rhombohedral CsYTlInI6 in R3
functional: PET-OMat-S (machine-learned potential)
stiffness matrix element C44: 3.88 GPa
highest Γ-point phonon frequency of the simulation cell: 143.1 1/cm
energy relative to the composition-weighted average of CsYTl2I6 and CsYIn2I6 in their R3 forms: -0.686 meV per atom
ν (Hill average): 0.377
polycrystalline longitudinal sound velocity: 1.745 km/s
aggregate shear-wave velocity VS: 0.774 km/s

Y2S3 in Fddd
functional: DFT (PBEsol)
calculated band gap: 1.60 eV
experiment: Y2S3 (monoclinic, P21/m): band gap 2.58 eV

LiHTe in P21/m
functional: DFT (r2SCAN)
remark: doubtful: it relaxed to a cell whose proportions differ from the given one's by over 8%
formation energy per atom: -0.42 eV per atom

Cd2SnSiBi4 in I-4
functional: MS0
density of states N(E) averaged over approximately EF ± 0.4 eV: 0.143 states/eV per atom

orthorhombic TiV2Co6Sn3 in Immm
functional: r2SCAN+rVV10
density of states N(E) averaged over approximately EF ± 0.4 eV: 0.411 states/eV per atom
spin polarisation in the vicinity of the Fermi level: 96.19 %
maximum local spin moment: 1.226 μ_B

cubic TiOsIn2 in F-43m
functional: DFT (r2SCAN)
density: 11.05 g cm⁻³
average nearest-neighbor distance ⟨dNN⟩: 2.837 Å
length of lattice vector a: 6.552 Å
average of the 8 shortest interatomic distances from the In site: 2.837 Å

tetragonal Hf2NbAl in P4/mmm, at the lattice parameters of Hf2ZrAl
functional: PBEsol+DMFT
maximum long-time d-shell magnetic moment in the paramagnetic phase: 0.223 μ_B
maximum instantaneous local moment of a d shell: 1.743 μ_B
quasiparticle mass enhancement 1/Z: 1.088

tetragonal ordered Ba0.5Sr1.5CuO2Se in I4mm
functional: SevenNet-0 (machine-learned potential)
Hill-averaged shear modulus GH: 29.66 GPa
isotropic Young's modulus in the Voigt–Reuss–Hill (VRH) scheme: 77.38 GPa
highest Γ-point phonon frequency of the simulation cell: 475.5 1/cm
energy relative to the composition-weighted average of Ba2CuO2Se and Sr2CuO2Se in their P4/mmm forms: 6.262 meV per atom
ν (Hill average): 0.304
polycrystalline longitudinal sound velocity: 4.393 km/s

tetragonal MnW3V8 in P-4m2
functional: DFT (r2SCAN)
density: 10.04 g cm⁻³
average nearest-neighbor distance ⟨dNN⟩: 2.578 Å
length of lattice vector a: 4.901 Å
length of lattice vector c: 6.980 Å
average distance between W and its 16 nearest neighbours: 2.913 Å
average distance between Mn and its 16 nearest neighbours: 2.912 Å

tetragonal Nb2Rh2BiSb in P-4m2
functional: DFT (PBEsol)
volume: 19.9 Å³/atom

trigonal ordered In0.5Al0.5N in P3m1, +1.5% uniaxial deformation along [0001], cell otherwise fixed
functional: vdW-DF-cx
calculated band gap: 0.95 eV
experiment: In0.5Al0.5N (alloy, wurtzite, P63mc): optical gap 2.56 eV (film, sputtered on sapphire, degenerate n-type 10^20-10^21 cm-3, Burstein-Moss shifted)

monoclinic Ti3S2O4 in C2/m
functional: HSE06+D3(BJ)
directionally averaged hole effective mass (harmonic mean): 0.535 m₀

hexagonal TiMoAl in P6_3/mmc, at the lattice parameters of TiNbAl
functional: hybrid DFT (HSE06)
calculated band gap: 0.00 eV

orthorhombic RuCoAl in Cmcm
functional: hybrid DFT (HSE06)
total magnetic moment per atom: 0.95 μB per atom

rhombohedral ordered Sn2.5Si0.5C in R3m
functional: hybrid DFT (HSE06)
density of states N(E) averaged over approximately EF ± 0.2 eV: 0.171 states/eV per atom

rhombohedral Mg3Zn4S5Se2 in R3m, +3.6% shear deformation between [0001] and [11-20]
functional: DFT (PBEsol)
remark: without LO-TO splitting
maximum zone-center phonon frequency (no LO-TO splitting): 396 1/cm

cubic LiTiPtIn in F-43m
functional: PET-OMat-S (machine-learned potential)
volume: 16.2 Å³/atom

triclinic Ge3Se5O in P1
functional: DFT (r2SCAN)
CBM effective mass: 0.63 m₀

RbNiPF6 in P3
functional: DFT (LDA)
maximum local spin moment: 1.575 μ_B

rhombohedral BaPtH2 in R-3m
functional: DFT (PBEsol)
remark: doubtful: it relaxed to a cell whose proportions differ from the given one's by over 8%
volume: 18.1 Å³/atom

Ta3NbAsP3 in Cm
functional: DFT (PBEsol)
formation energy per atom: -0.95 eV per atom

orthorhombic WMoRu5Cu in Amm2, at the lattice parameters of WMoRu5Ag
functional: HISS+SOC
calculated band gap: 0.00 eV

orthorhombic AgZrZnSn in Pmmm
functional: DFT (r2SCAN)
volume: 19.1 Å³/atom

monoclinic LaBrClI in Pm
functional: DFT (PBEsol)
remark: without LO-TO splitting
maximum zone-center phonon frequency (no LO-TO splitting): 210 1/cm

monoclinic ordered Ge0.5Si1.5C3 in Cm, at 10 GPa
functional: DFT (PBEsol)
volume: 9.3 Å³/atom

cubic MgScAuCu in F-43m
functional: DFT (LDA)
volume: 16.2 Å³/atom

orthorhombic TiW in Amm2
functional: DFT (r2SCAN)
intrinsic resistivity at 300 K: 27.5 μΩ·cm

rhombohedral SnZnS2 in R3m, -0.75% isotropic strain within the (0001) plane
functional: r2SCAN+rVV10
lattice strain Δd/d0 of the (0001) planes: 0.403 %

tetragonal Ga2AlP2As in I-4m2, at 2 GPa
functional: DFT (r2SCAN)
volume: 20.7 Å³/atom

cubic TiTaCr4 in F-43m, +1% isotropic strain within the (110) plane
functional: DFT (PBEsol)
volume: 13.3 Å³/atom

tetragonal Sc3Ru2Al in P4/mmm
functional: DFT (LDA)
density of states N(E) averaged over approximately EF ± 0.2 eV: 0.517 states/eV per atom

tetragonal ordered Zr0.5Ti0.5SiO4 in I-4m2
functional: DFT (PBEsol)
calculated band gap: 2.61 eV